optB88-vdW on rev-vdW-DF2 geometries gives an ordered monolayer of the thiol C6HF5S (R-SH → RS* + H*, R = pentafluorophenyl, H* on a surface anion) on unmodified HfO2(001) in the monoclinic phase (coverage 2.53 molecules nm⁻², 2 per surface cell) (remark: this kind of calculation missed its lab check; such changes were mostly too negative; the surface may rebuild to a lower form; includes a rearrangement of the surface) a change in work function on coating (the step in the vacuum level, with no band bending) of 0.58 eV.

BEEF-vdW on rev-vdW-DF2 geometries gives an ordered monolayer of the carboxylic acid C5H10O2 (R-COOH → RCOO* + ½ H2, R = butyl) on clean NiAl(110) surface (coverage 3.46 molecules nm⁻², 2 per surface cell) (remark: this kind of calculation missed its lab check; such changes were mostly too negative) a change in work function on coating of -1.47 eV.

optB88-vdW on rev-vdW-DF2 geometries gives an ordered monolayer of the thiol C11H24OS (R-SH → RS* + H*, R = 11-hydroxyundecyl, H* on a surface anion) on clean rutile TiO2(110) (coverage 3.49 molecules nm⁻², 2 per surface cell) (remark: this kind of calculation missed its lab check; sensitive to the slab's thickness; such changes were mostly too negative; protons moved, so the layer isn't quite the equation's product) a change in work function on coating (the step in the vacuum level, with no band bending) of -1.36 eV.

BEEF-vdW on rev-vdW-DF2 geometries predicts that an ordered monolayer of the thiol C4H10S (R-SH → RS* + ½ H2, R = butyl) on Re(0001) (clean surface) (coverage 3.81 molecules nm⁻², 1 per surface cell) (remark: this kind of calculation missed its lab check; such changes were mostly too negative) has a change in work function on coating of -1.98 eV.

BEEF-vdW on rev-vdW-DF2 geometries predicts that an ordered monolayer of the phosphonic acid C11H26NO3P (R-PO(OH)2 → RPO3H* + H*, R = 11-aminoundecyl, H* on a surface anion) on bare GaN(10-10) (4.06 molecules per nm², 2 per cell) (remark: this kind of calculation missed its lab check; such changes were mostly too negative; protons moved, so the layer isn't quite the equation's product) has a change in work function on coating (the step in the vacuum level, with no band bending) of 0.46 eV.

BEEF-vdW on rev-vdW-DF2 geometries gives an ordered monolayer of the alcohol C18H38O (R-OH → RO* + ½ H2, R = octadecyl) on Rh(111) (clean surface) (coverage 4.6 molecules nm⁻², 2 per surface cell) (remark: this kind of calculation missed its lab check; such changes were mostly too negative) a change in work function on coating of -1.27 eV.

BEEF-vdW on rev-vdW-DF2 geometries predicts that an ordered monolayer of the thiol C6H6S (R-SH → RS* + ½ H2, R = phenyl) on Al(111) (clean surface) (coverage 3.63 molecules nm⁻², 1 per surface cell) (remark: this kind of calculation missed its lab check; such changes were mostly too negative; a thicker slab binds a little more weakly) has a change in work function on coating of -0.50 eV.

rev-vdW-DF2 gives an ordered monolayer of the thiol C6H5F9S (R-SH → RS* + ½ H2, R = 1H,1H,2H,2H-perfluorohexyl) on Ru(0001) (clean surface) (coverage 3.17 molecules nm⁻², 2 per surface cell) (remark: this kind of calculation missed its lab check; such changes were mostly too negative) a change in work function on coating of -0.16 eV.